First-principles data

Q: What does r2SCAN+rVV10 give for the (10-10) surface of Hf2Ni4ZnAl in P-3m1 (10.5 Å film)?
A: The density of states within about 0.2 eV of the Fermi level is 0.539 states/eV per atom.

Q: What does DFT-HSE06 give for Ru3WTi4 in No. 123?
A: The density of states within about 0.2 eV of the Fermi level is 0.369 states/eV per atom.

Task: estimate the r2SCAN+rVV10 result for a (001) slab of Ni2Ir in No. 139 (15.4 Å film).
Answer: density of states within about 0.2 eV of the Fermi level 1.628 states/eV per atom

Q: What does DFT (LDA) give for a (100) slab of IrMgP in No. 62 (9.5 Å film)?
A: The density of states within about 0.2 eV of the Fermi level is 0.402 states/eV per atom.

Q: What does DFT-PBEsol give for Mn2TaGe in No. 225?
A: The density of states within about 0.2 eV of the Fermi level is 0.849 states/eV per atom, the mean Fermi velocity is 2.118 10⁵ m/s, the spin polarisation near the Fermi level is -63.73 % and the largest spin moment on one atom is 0.541 μB.

Task: estimate the optPBE-vdW result for NiSn3 in P63/m.
Answer: density of states within about 0.2 eV of the Fermi level 0.384 states/eV per atom

Task: estimate the DFT-PBEsol result for a (100) slab of Rh8Ru in No. 139 (8.0 Å film).
Answer: density of states within about 0.2 eV of the Fermi level 1.423 states/eV per atom

Q: What does rev-vdW-DF2 give for a (110) film of Ca5Zn4Ge (about 10 Å thick (on the ordered crystal's own axes), with Li for the outermost Ca)?
A: The density of states within about 0.2 eV of the Fermi level is 0.488 states/eV per atom.

Task: estimate the DFT-r2SCAN result for a thin (001)-oriented layer of Ti4CSb2 (about 14 Å thick (on the ordered crystal's own axes), with V for the outermost Ti).
Answer: density of states within about 0.2 eV of the Fermi level 0.666 states/eV per atom, spin polarisation near the Fermi level -4.10 % and largest spin moment on one atom 2.040 μB

Task: estimate the DFT-PBEsol result for a (10-10) slab of Sn2In2AuSb in No. 166 (9.2 Å film).
Answer: density of states within about 0.2 eV of the Fermi level 0.396 states/eV per atom

Task: estimate the DFT-PBEsol result for the (110) surface of MnRu2As in Fm-3m (4.2 Å film).
Answer: density of states within about 0.2 eV of the Fermi level 1.167 states/eV per atom, spin polarisation near the Fermi level 49.15 % and largest spin moment on one atom 3.352 μB

Q: What does HISS give for AuPdSrSi2 in No. 119?
A: The density of states within about 0.2 eV of the Fermi level is 0.340 states/eV per atom.

Task: estimate the DFT-PBEsol result for the (001) surface of PdNi4Cu4 in I4/mmm (5.3 Å film).
Answer: density of states within about 0.2 eV of the Fermi level 1.389 states/eV per atom, spin polarisation near the Fermi level -66.35 % and largest spin moment on one atom 0.618 μB

Q: What does DFT-HSE06 give for ZnAu2Ni in No. 99?
A: The density of states within about 0.2 eV of the Fermi level is 0.305 states/eV per atom and the mean Fermi velocity is 9.083 10⁵ m/s.

Task: estimate the DFT (LDA) result for RhPt3 in P4/mmm.
Answer: density of states within about 0.2 eV of the Fermi level 1.853 states/eV per atom and mean Fermi velocity 3.323 10⁵ m/s

Task: estimate the r2SCAN+rVV10 result for Mg2La3In in P4/mmm.
Answer: density of states within about 0.2 eV of the Fermi level 1.115 states/eV per atom